r²SCAN+rVV10 run on VMoP2 [Pmm2], superlattice with 1/1 periodicity finished: formation energy = -0.82 eV/atom